Simulation summary

With DFT (PBEsol), we obtain for tetragonal W5Al in P4/mmm a density of states within about 0.2 eV of the Fermi energy of 0.941 states/eV per atom, a shear modulus (VRH average) of 91.77 GPa, an E_Hill of 246.8 GPa, a stiffness matrix element C11 of 404.5 GPa, a stiffness matrix element C12 of 183.3 GPa and a stiffness matrix element C13 of 224.7 GPa. With PET-OMat-S (machine-learned potential), we obtain for hexagonal VB2 a formation enthalpy of -0.73 eV per atom. Experiment gives it a formation enthalpy of -203.67 kJ/mol (298 K).